DFT results

Compound  Symmetry  Method  Remark  Energy relative to the composition-weighted average of WInO4 and MoInO4 in their P21/c forms [meV per atom]
triclinic MoWIn2O8  P-1  BLYP  doubtful: it includes the strain energy of another functional's geometry  -14.10